Calculated properties

Formula, Symmetry, Method, Highest spin moment of any atom [Bohr magnetons]
GaAg2V3O8, C2/m, r2SCAN, 1.810